Calculated properties

Task: estimate the r2SCAN with a full core hole result for an O atom (neighbours Zn at 1.84 Å (which has 4 O), Zn at 1.87 Å (4 O), In at 2.11 Å (5 O)) in amorphous InGaZnO4 of low density (5.53 g/cm³) (defect-free, quenched sample 3, 1 eV broadening, energy scale calibrated to ZnO's measured peak) (remark: such values missed their lab check; a learned potential made the glass).
Answer: 5th peak energy in O K-XANES (of 5 peaks) 546.7 eV